Calculated properties

compound; space group; case; experiment; functional; remark; surface energy [J/m²]
3R-AgInO2; -; (11-20) slab, 9.9 Å film; -; MACE-MPA-0 (machine-learned potential); -; 0.79
Ca3NAs; Pnma; (001) surface, 13.3 Å film; -; PBE; doubtful: it includes the strain energy of another functional's geometry; 0.91
LiSrSb; Pnma; (010) slab, 9.5 Å film; -; TPSS; doubtful: it includes the strain energy of another functional's geometry; 0.65
Pb6S3SeTe2; P2/m; (110) slab, 3.8 Å film; -; PBE; -; 0.38
W3Ge2Si4; C2/m; (001) slab, 13.7 Å film; -; PBEsol; doubtful: it includes the strain energy of another functional's geometry; 2.19
LaCo2Ge2; I4/mmm; (101) surface, 3.8 Å film; -; r2SCAN; doubtful: it includes the strain energy of another functional's geometry; 1.42
Mg2CdZnO4; P3m1; (11-20) surface, 8.3 Å film; -; MACE-MPA-0+D3(BJ) (machine-learned potential); -; 1.26
Li4Ag2InBi; R3m; (11-20) slab, 7.0 Å film; -; RPBE; doubtful: it includes the strain energy of another functional's geometry; 0.58
AuCuSn8; C222; (010) slab, 11.6 Å film; -; PBEsol; -; 0.43
Cd4HgS5; R3m; (11-20) slab, 8.3 Å film; -; PBEsol+D3(BJ); doubtful: it includes the strain energy of another functional's geometry; 0.66
WC-type NbN; -; (11-20) slab, 5.9 Å film; -; PBEsol; -; 3.16
mohite (Cu2SnS3); -; (010) slab, 16.9 Å film; -; PBE; doubtful: it includes the strain energy of another functional's geometry; 0.40
NiSi; Pmmn; (010) surface, 9.8 Å film; -; PET-OMat-S (machine-learned potential); -; 1.66
Mn2NiZn; P4/mmm; (110) slab, 4.1 Å film; -; PET-OMat-S (machine-learned potential); -; 1.53
anticotunnite Cs2Se; -; (001) slab, 5.3 Å film; -; LDA; doubtful: it includes the strain energy of another functional's geometry; 0.18
TiO2-II; Pbcn; (010) slab, 11.0 Å film; TiO2 (rutile, P42/mnm): mean surface energy = 2.2 J/m² (surface enthalpy); PBE; doubtful: it includes the strain energy of another functional's geometry; 0.80
TiRhCoAl; P4mm; (110) slab, 4.2 Å film; -; PBEsol; -; 1.98
Heusler MnNi2Si; -; (110) slab, 8.1 Å film; -; PET-OMat-S (machine-learned potential); -; 1.52
PtCo2Si6; Immm; (001) slab, 5.8 Å film; -; r2SCAN; -; 1.89
Ti; Fm-3m; (001) slab, 8.2 Å film; Ti (phase not stated): mean surface energy = 1.69 J/m² (solid-vapor, at the melting point); PBE; -; 1.60
AlTaO4; I41md; (110) slab, 6.9 Å film; -; LDA; doubtful: it includes the strain energy of another functional's geometry; 1.52
VSiC2; P3m1; (11-20) slab, 6.2 Å film; -; PBEsol; -; 2.44
NaBiS2; R-3m; (11-20) slab, 8.0 Å film; -; MACE-MPA-0+D3(BJ) (machine-learned potential); -; 0.65
Fe3CoPtNi; Amm2; (010) slab, 7.4 Å film; -; MACE-MPA-0 (machine-learned potential); -; 2.20